Computed values

Within PET-OMAD-S (machine-learned potential), chalcopyrite CuGaS2 ((110) biaxial strain, ε = -2.4%) is found to have a total energy per atom referenced to zero strain of 10.06 meV/atom and an average in-plane stress (tensile positive) of -3.731 GPa.
Al5Ga3N8 (C222) (+1.5% uniaxial strain along [100], other dimensions held) was studied in PET-MAD-S 1.6 (machine-learned potential), where its total energy per atom referenced to zero strain equals 3.343 meV/atom and its tension-positive uniaxial stress equals 8.145 GPa.
Within PET-MAD-S 1.6 (machine-learned potential), LaNiAs2 (P4/nmm, #129) ((001) biaxial strain, ε = -1%) is found to have a total energy per atom referenced to zero strain of 1.370 meV/atom and an average in-plane stress (tensile positive) of -1.153 GPa.
Within SevenNet-l3i5 (machine-learned potential), V5Al2C3 (R-3m) (+4.5% shear strain between [1-100] and [11-20]) is found to have a total energy per atom referenced to zero strain of 4.921 meV/atom and a shear stress of 3.071 GPa.
Within PET-OMat-S (machine-learned potential), ScNb2O6 (P21, #4) (+2% axial strain along [100] at fixed cross-section) is found to have a total energy per atom referenced to zero strain of 4.148 meV/atom and a tension-positive uniaxial stress of 5.275 GPa.
Ta3Zr2Fe2 (C2/m, #12) ((001) biaxial strain, ε = +1.2%) was studied in PET-OMAD-S (machine-learned potential), where its total energy per atom referenced to zero strain equals 2.579 meV/atom and its average in-plane stress (tensile positive) equals 1.994 GPa.
Within PET-OMat-S (machine-learned potential), Al4ZrTi2O12 (R-3, #148) (uniaxial strain ε = +3% along [11-20]) is found to have a total energy per atom referenced to zero strain of 7.466 meV/atom and a tension-positive uniaxial stress of 7.929 GPa.
MgHg3Se3Te (P3m1, #156) ((11-20) biaxial strain, ε = -3%) was studied in MS0, where its total energy per atom referenced to zero strain equals 11.10 meV/atom and its average in-plane stress (tensile positive) equals -1.904 GPa.
CaFe2Si2 (I4/mmm, #139) (uniaxial strain ε = -1% along [001]) was studied in DFT-HSE06 (remark: doubtful), where its total energy per atom referenced to zero strain equals 0.650 meV/atom and its tension-positive uniaxial stress equals -1.369 GPa.
Fe2Ni3Cu (P4/mmm, #123) ((110) biaxial strain, ε = +1.5%) was studied in EAM (force field), where its total energy per atom referenced to zero strain equals 1.626 meV/atom and its average in-plane stress (tensile positive) equals 1.379 GPa.
LiHg2InSe2S2 (P-4) (+2% biaxial strain in the (001) plane, other dimensions held) was studied in PET-OMAD-S (machine-learned potential), where its total energy per atom referenced to zero strain equals 5.579 meV/atom and its average in-plane stress (tensile positive) equals 1.688 GPa.
Within DFT-r2SCAN, delafossite ScCuO2 (R-3m) (+4.5% biaxial strain in the (0001) plane, other dimensions held) is found to have a total energy per atom referenced to zero strain of 41.82 meV/atom and an average in-plane stress (tensile positive) of 10.96 GPa.
Within PET-OMat-S (machine-learned potential), AgAl2S4 (P-42m, #111) ((001) biaxial strain, ε = +0.5%) is found to have a total energy per atom referenced to zero strain of 0.254 meV/atom and an average in-plane stress (tensile positive) of 0.361 GPa.
B5N3As2 (Cm, #8) ((001) biaxial strain, ε = +2%) was studied in GFN1-xTB (tight binding), where its total energy per atom referenced to zero strain equals 10.99 meV/atom and its average in-plane stress (tensile positive) equals 9.797 GPa.
Within PET-OMAD-S (machine-learned potential), Zr3PdSi3 (C2/m) (+1.5% biaxial strain in the (001) plane) is found to have a total energy per atom referenced to zero strain of 5.902 meV/atom and an average in-plane stress (tensile positive) of 3.650 GPa.
Zn3STe2 (P3m1, #156) (uniaxial strain ε = -0.5% along [1-100]) was studied in DFT-PBEsol, where its total energy per atom referenced to zero strain equals 0.167 meV/atom and its tension-positive uniaxial stress equals -0.339 GPa.
Within WC, CdHg2S2Se (R3m, #160) (-2.25% (0001) biaxial strain, out-of-plane dimension fixed) is found to have a total energy per atom referenced to zero strain of 12.00 meV/atom and an average in-plane stress (tensile positive) of -3.354 GPa.
Within PET-OMat-S (machine-learned potential), BaSrPbF6 (Imm2, #44) (uniaxial strain ε = -1% along [100]) is found to have a total energy per atom referenced to zero strain of 0.401 meV/atom and a tension-positive uniaxial stress of -0.685 GPa.
Within EAM (force field), Ag8Ni (I4/mmm, #139) ((001) biaxial strain, ε = +3%) is found to have a total energy per atom referenced to zero strain of 6.779 meV/atom and an average in-plane stress (tensile positive) of 1.949 GPa.
Within DFT-r2SCAN, Ba3Sc4O9 (R-3) (-1% biaxial strain in the (0001) plane) (remark: doubtful: the cell's symmetry or starting geometry may have kept it from a lower structure) is found to have a total energy per atom referenced to zero strain of 3.504 meV/atom.
Within DFT-PBEsol, CdHg3STe3 (Amm2) (+2% biaxial strain in the (001) plane, other dimensions held) is found to have a total energy per atom referenced to zero strain of 6.944 meV/atom and an average in-plane stress (tensile positive) of 1.718 GPa.
Within SevenNet-0 (machine-learned potential), MnNi6Ga (P4/mmm, #123) (uniaxial strain ε = -0.8% along [001]) is found to have a total energy per atom referenced to zero strain of 0.162 meV/atom and a tension-positive uniaxial stress of -0.558 GPa.
Within rVV10, C14H14N4O6 (P-1, #2) (+2.4% axial strain along [010] at fixed cross-section) is found to have a total energy per atom referenced to zero strain of 1.008 meV/atom and a tension-positive uniaxial stress of 1.486 GPa.
Within GFN1-xTB (tight binding), Nb7Mo (P4/mmm, #123) ((110) biaxial strain, ε = -0.75%) is found to have a total energy per atom referenced to zero strain of 1.074 meV/atom and an average in-plane stress (tensile positive) of -1.433 GPa.